{"formula": "gas-phase reaction Zn(acac)2(PMe3) → Zn(acac)2 + PMe3", "case": "acac: acetylacetonato", "xc": "PBE0-D3(BJ)", "remark": "not checked against measurements", "bond dissociation energy at 298 K (as an enthalpy) [kJ/mol]": 43.5, "ΔrS(298 K, 1 bar) [J/(mol K)]": 133}
{"formula": "the gas-phase reaction SiCl4(CO) → SiCl4 + CO", "xc": "ωB97M-V//PBE0-D3(BJ)", "remark": "not checked against measurements; a ligand is only loosely held", "bond dissociation energy at 298 K (as an enthalpy) [kJ/mol]": 1.6, "Gibbs free energy of reaction at 298 K and 1 bar [kJ/mol]": -23, "Gibbs free energy of reaction at 500 K and 1 bar [kJ/mol]": -44, "Gibbs free energy of reaction at 700 K and 1 bar [kJ/mol]": -65}
{"formula": "gas-phase reaction Cu(guan) → Cu + guan", "case": "guan: N,N'-diisopropyl-2-dimethylamidoguanidinato", "xc": "r2SCAN-D4//PBE0-D3(BJ)", "remark": "not checked against measurements", "bond dissociation energy at 298 K (as an enthalpy) [kJ/mol]": 253.7}
{"formula": "gas-phase reaction WF4Cl2 → WF3Cl2 + F", "xc": "PBE0-D3(BJ)", "bond dissociation energy at 298 K (as an enthalpy) [kJ/mol]": 416.5, "ΔrS(298 K, 1 bar) [J/(mol K)]": 166}